Simulation summary

In2GaAlSb4 (Amm2) was studied in DFT-PBEsol, where its polycrystalline P-wave velocity equals 3.844 km/s, its vt (polycrystal) equals 2.118 km/s and its Debye temperature derived from elastic moduli equals 222.1 K.
Ag2CaSiSSe3 (Cm, No. 8) was studied in PET-OMat-S (machine-learned potential) (remark: without LO-TO splitting), where its highest optical phonon frequency at Γ equals 460 cm⁻¹.
Ta2NbWC3 (R3m) was studied in DFT-PBEsol, where its electron-phonon resistivity at 300 K equals 36 uOhm cm.
SiSe2 (I-42d, No. 122) (+3.6% biaxial (001) strain at constant perpendicular cell length) was studied in hybrid DFT (HSE06), where its calculated minimum direct band gap equals 3.561 eV.